Simulation summary

* m-ZrO2, Ge atom occupying a Zr lattice site adjacent to a Nb atom occupying a Zr lattice site, charge -1: r²SCAN (remark: such values missed their lab check, which had only other elements) initial-state shift in Zr 3d core-electron binding energy (ΔCEBE) from its perfect-crystal value, for a single atom 2.9 Å from the defect center -0.05 eV, initial-state shift in Zr 3d core-electron binding energy (ΔCEBE) from its perfect-crystal value, for a single atom 4.3 Å from the defect center -0.27 eV, initial-state shift in Zr 3d core-electron binding energy (ΔCEBE) from its perfect-crystal value, for a single atom 4.8 Å from the defect center -0.27 eV